* Ti (P63/mmc), Cr on Ti's site: RPBE on r2SCAN geometries (remark: not checked against measurements) solution energy (against bulk Cr) 0.72 eV